formula	case	method	remark	result
one Ni atom on free-standing pristine monolayer GaSe	at the transition state for passing through	r2SCAN+rVV10	-	E$_{def}$(sheet) 0.79 eV
NaTaO$_{3}$ (perovskite)	(001) film at -2% biaxial strain, space group Pnma	DFT-PBEsol	not checked against measurements	lowest non-acoustic phonon frequency at the gamma point (20-atom cell, LO-TO splitting omitted) 19 cm⁻¹; highest long-wavelength optical phonon frequency (20-atom cell, no longitudinal-transverse splitting) 955 cm⁻¹
reaction Ru(tmm)(CO)3* → Ru(CO)3* + tmm* on Ru(0001) precovered with 3.8 NH per nm²	1.59 nm² cell, tmm: trimethylenemethane	harmonic transition-state theory on r2SCAN+rVV10//rev-vdW-DF2	the same calculation in rev-vdW-DF2 missed its lab check on clean surfaces' barriers; an adsorbed state may be short-lived; the barrier may be too high, as the path starts above the reactants' lowest state; DFT didn't follow the whole path; may be too fast, as any rise to the separated fragments isn't counted	decadic logarithm of the forward rate coefficient in s⁻¹ at 200 °C 3.3; decadic logarithm of the forward rate coefficient in s⁻¹ at 300 °C 5.0; decadic logarithm of the forward rate coefficient in s⁻¹ at 400 °C 6.2
a-GaZnO (Ga:Zn = 1:5)	Zn atom (bonded to 4 O at 1.89 to 2.03 Å), defect-free, quenched sample 1	DFT-r2SCAN	such values missed their lab check; a learned potential made the glass	nuclear quadrupole coupling constant C_Q of ⁶⁷Zn -6.2 MHz; asymmetry parameter η of the electric field gradient tensor 0.40
near-interface Sn_In plus H in an a-HfO$_{2}$/a-In$_{3}$GaZn$_{2}$O$_{8}$ stack	6.6 Å into the amorphous In3GaZn2O8 from interface 1	DFT-r2SCAN	one site in one model; shallow levels aren't counted	stable defect charge from VBM to CBM of amorphous In$_{3}$GaZn$_{2}$O$_{8}$ 2 e
SiOCH, modeled as methylated amorphous SiO$_{2}$ with 2.8 Si-CH$_{3}$ and 1.4 OH per nm²	reaction O-H* + Ru(tmm)(CO)3 → O-Ru(CO)3(tmm·H)* (Ru(tmm)(CO)3 = tricarbonyl(trimethylenemethane)ruthenium) at a full inhibitor layer of butanoic acid (bound by nPrCOOH + OH* → C4H7O2* + H2O; 0.7 per nm²), 1.45 nm² cell	optB88-vdW//r2SCAN+rVV10	not checked against measurements; one patch of a glass that a learned potential made; the slab may have a lower form	apparent activation energy relative to the separated reactants 1.87 eV; transition-state energy relative to the adsorbed state 2.60 eV; change in transition-state energy due to the inhibitor (inhibited − uninhibited, most favorable site on each) 1.65 eV; reaction energy with the products still adsorbed, referenced to the separated reactants 0.91 eV
hydroxylated m-ZrO$_{2}$($\bar{1}$11) with 4.5 × 10¹⁴ bridging OH/cm²	reaction MoOCl4 → MoOCl3* + Cl*, 1.33 nm² cell	r2SCAN+rVV10	-	d$_{TS}$(Mo–O) of the bond formed in the reaction 1.94 Å; d$_{TS}$(Cl–Zr) of the bond formed in the reaction 2.60 Å; d$_{TS}$(Mo–Cl) of the bond cleaved in the reaction 3.35 Å; lower limit of the transition-state imaginary frequency 67 cm⁻¹
Cu2O(100) with 5.6 bridging OH per nm² (a model of copper's native oxide)	reaction Ru(EtCp)2 → C14H17Ru* + H* (by C-H scission, and then H2O leaves to the gas; Ru(EtCp)2 = bis(ethylcyclopentadienyl)ruthenium) at a full inhibitor layer of (dimethylamino)trimethylsilane (bound by SiMe3(NMe2) + H* → SiC3H9* + C2H7N; 2.8 per nm²), 1.43 nm² cell, gas at 10 Pa	transition-state theory on r2SCAN+rVV10	not checked against measurements; a higher saddle may lie on the way; a surface atom is drawn up, over an unknown barrier; an unconfirmed saddle; with estimated vibrations	k$_{B}$ T² d ln k/dT for the reaction from the adsorbed state at 250 °C 2.70 eV; log10 of the prefactor of the reaction from the adsorbed state in s⁻¹ at 250 °C 14.0; common logarithm of the forward reaction rate coefficient (per second, from the adsorbed state) at 250 °C -12.0; log10 of the backward rate constant (s⁻¹) at 250 °C 9.1; log10 of the reactive uptake coefficient at 250 °C -30.3
SiHCl(ads) → SiH(ads) + Cl(ads) on the Mo(110) surface	-	r2SCAN+rVV10//rev-vdW-DF2	the same calculation in rev-vdW-DF2 missed its lab check; the barrier may be far too high, as the path may not begin at the reactant's lowest pose	E$_{a}$ from the adsorbed reactant 0.49 eV
wurtzite AlN:Ca (12.5% of cation sites) with compensating N vacancies (4.17% of N sites)	stress-free, one quasi-random Al42Ca6N46 cell	r2SCAN+rVV10	the same calculation in HSE06 missed its lab check	calculated band gap (counting any defect levels) 0.90 eV
rutile TiO$_{2}$ with 1 Mg_Ti and 1 V_O per 8-f.u. cell	lowest arrangement found, (101) film clamped to the lattice of RuO2, space group P1	DFT (LDA)	not checked against measurements; for one orientation of the dopants	energy cost of straining the stress-free cell 20.0 meV per formula unit; average in-plane normal stress (positive in tension) -5.6 GPa; in-plane misfit strain from the basal lattice constant (tensile positive) -2.95 %; in-plane strain ε$_{∥}$ applied via c (> 0 for tension) 4.24 %
free pair of neutral scandium and indium atoms	lowest electronic state found, spin-unrestricted	scalar-relativistic Hartree-Fock	unlike r2SCAN's	2M_S at R = 1.6 Å 4; 2M_S at R = 1.8 Å 4; 2M_S at R = 2 Å 4; 2M_S at R = 2.4 Å 4